Calculated properties

CdBr₂, Au_Cd in a sheet, 1 in 12 by HSE -> valence band maximum below the vacuum level 7.09 eV
Ga₃Al₂As₅(100) in Imm2, No. 44, 8.1 Å film by HSE06@PBE -> valence band maximum below the vacuum level 5.51 eV
ferroselite (FeSe₂), (010)-oriented surface, 14.5 Å film by GGA-PBE (remark: doubtful) -> valence band maximum below the vacuum level 4.91 eV
AlTaO4, (001) film, about 10 Å thick, with Te for the outermost O by DFT-LDA -> valence band maximum below the vacuum level 4.76 eV
Ga₂Al₃P₃As₂(100) in Imm2, No. 44, 7.9 Å film by PBE0@PBE -> valence band maximum below the vacuum level 6.23 eV
delta-H₄NBr(110), 11.2 Å film by PBE0@PBE -> valence band maximum below the vacuum level 6.85 eV
In₃GaTeSe₃ in Cm, No. 8, nanosheet, 2 layers by PBE+D3(BJ) (remark: doubtful) -> valence band maximum below the vacuum level 5.63 eV
HgTeWO6 in P-421m, (100) surface, 5.3 Å film by GGA-PBE -> valence band maximum below the vacuum level 7.32 eV
GaAlB₂N₄(112̄0) in P3m1, No. 156, 5.7 Å film by AM05 -> valence band maximum below the vacuum level 5.04 eV
Sc₂O₃(112̄0) in R3̄, No. 148, 5.4 Å film by GGA-PBE -> valence band maximum below the vacuum level 5.60 eV
Lu₄S₅O(100) in C2, No. 5, 9.8 Å film by GGA-PBEsol -> valence band maximum below the vacuum level 5.63 eV
AlN(110) in F4̄3m, No. 216, 9.3 Å film by PBE0@PBE -> valence band maximum below the vacuum level 7.02 eV [expt.: AlN (P63mc): ionisation energy = 9.5 eV (air-exposed epitaxial film, unchanged after sputter and anneal, synchrotron ARUPS)]
Y₂ScInN₄(010) in Cm, No. 8, 6.8 Å film by GGA-PBE -> valence band maximum below the vacuum level 3.78 eV
PbSe, nanosheet by r²SCAN -> valence band maximum below the vacuum level 4.51 eV
Sn2GeSeTe2 in P3m1, (11-20) surface, 6.5 Å film by HSE -> valence band maximum below the vacuum level 4.96 eV
α-quartz GeO₂(0001) in P3₂21, No. 154, 5.7 Å film by GGA-PBEsol -> valence band maximum below the vacuum level 8.18 eV